Simulation summary

[DFT (r2SCAN)] orthorhombic iridium monosilicide (space group Pnma), diffusion of interstitial argon, the diffusing argon pushes a host silicon atom off its site and takes its place along the way (remark: not checked against measurements; the small cell strains the interstitial, raising its energy; the small cell strains the saddle, raising its energy; a lower path may have been missed): Em (3D diffusion, without ZPE) = 3.29 eV, Em (3D diffusion, with ZPE) = 3.28 eV
[PBEsol on rescaled r2SCAN geometries] orthorhombic nickel monosilicide (space group Pnma), diffusion of interstitial iodine, stable configuration: substitutional I on the Si sublattice plus the ejected Si atom (remark: not checked against measurements; the lowest interstitial has a host atom off its site, which may take a high barrier to reach; the small cell strains the interstitial, raising its energy; the small cell strains the saddle, raising its energy): Em (3D diffusion, without ZPE) = 2.34 eV, migration energy Em for three-dimensional diffusion including r2SCAN ZPE = 2.33 eV
[DFT (r2SCAN)] NbB2 (space group P6/mmm), F migration by the interstitial mechanism (remark: not checked against measurements; the real crystal is probably full of vacancies, unlike this ideal one): Em (3D diffusion, without ZPE) = 0.97 eV, Em (3D diffusion, with ZPE) = 0.95 eV
[DFT (r2SCAN)] hexagonal titanium (space group P6₃/mmc), diffusion of interstitial helium (remark: not checked against measurements): Em (3D diffusion, without ZPE) = 0.37 eV, Em (3D diffusion, with ZPE) = 0.31 eV
[PBEsol on rescaled r2SCAN geometries] cubic ScAl (space group Pm3̄m), diffusion of interstitial boron (remark: not checked against measurements; the whole cell distorts at a saddle, so it may depend much on the cell's size): Em (3D diffusion, without ZPE) = 0.66 eV, migration energy Em for three-dimensional diffusion including r2SCAN ZPE = 0.61 eV
[PBEsol on rescaled r2SCAN geometries] trigonal tungsten hemicarbide (space group P3̄1m), diffusion of interstitial chlorine (remark: not checked against measurements; the barrier for three-dimensional diffusion is at rougher settings; reaching this path from the most stable site may cost more): Em (3D diffusion, without ZPE) = 2.39 eV, migration energy Em for three-dimensional diffusion including r2SCAN ZPE = 2.38 eV
[r2SCAN+rVV10 on rescaled r2SCAN geometries] cubic platinum dialuminide (space group Fm3̄m), diffusion of interstitial chlorine, stable configuration: substitutional Cl on the Pt sublattice plus the ejected Pt atom (remark: not checked against measurements; the lowest interstitial has a host atom off its site, which may take a high barrier to reach; in the undisturbed crystal it would dissolve less, bind to vacancies much more strongly and perhaps move faster; an unconverged hop may be higher; reaching this path from the most stable site may cost more): Em (3D diffusion, without ZPE) = 2.33 eV, migration energy Em for three-dimensional diffusion including r2SCAN ZPE = 2.34 eV
[PBEsol on rescaled r2SCAN geometries] tetragonal dititanium nitride (space group P4₂/mnm), diffusion of interstitial bromine (remark: not checked against measurements; the small cell strains the saddle, raising its energy): Em (3D diffusion, without ZPE) = 2.49 eV, migration energy Em for three-dimensional diffusion including r2SCAN ZPE = 2.48 eV
[RPBE on rescaled r2SCAN geometries] orthorhombic molybdenum hemicarbide (space group Pbcn), diffusion of interstitial sulfur, stable configuration: substitutional S on the C sublattice plus the ejected C atom (remark: not checked against measurements; the lowest interstitial has a host atom off its site, which may take a high barrier to reach; in the undisturbed crystal it would dissolve less, bind to vacancies more strongly and perhaps move faster; reaching this path from the most stable site may cost more): Em (3D diffusion, without ZPE) = 2.47 eV, migration energy Em for three-dimensional diffusion including r2SCAN ZPE = 2.47 eV
[RPBE on rescaled r2SCAN geometries] tetragonal Ta₄N₅ (space group I4/m), diffusion of interstitial hydrogen (remark: not checked against measurements): Em (3D diffusion, without ZPE) = 1.95 eV, migration energy Em for three-dimensional diffusion including r2SCAN ZPE = 1.84 eV